First-principles data

formula; space group; system; method; result
V6RuGe; Pm-3, No. 200; -; AM05; density of electronic states g(E) within roughly 0.2 eV on either side of the Fermi level 0.867 states/eV per atom
Hf3TiAl2C2; P-3m1, No. 164; (0001) in-plane biaxial strain of -0.75%; DFT (PBEsol); mean atomic volume 15.5 Å^3/atom
LaBiAl2O6; R32, No. 155; (0001) in-plane biaxial strain of +2%; DFT (PBEsol); (0001) out-of-plane strain -1.011 %
WVO4; P21/c, No. 14; AFM, alternating (001) planes; DFT (PBE); "unit-cell parameter a 5.569 Å; unit cell dimension b 4.758 Å; c-axis length 5.589 Å; volumetric mass density 7.554 g/cm3; mean distance to the closest neighbouring atom 1.971 Å"